crystal	symmetry	functional	remark	E$_{mix}$ (ref. Sc$_2$BiO$_2$ and In$_2$BiO$_2$, both I4/mmm) [meV atom⁻¹]
Sc3InBi2O4	Amm2	PBEsol	doubtful: the cell and its end members may not have kept one structure	-7.059
BiInO$_2$Sc	I4mm, #107	HSE06	doubtful: the cell and its end members may not have kept one structure	2.274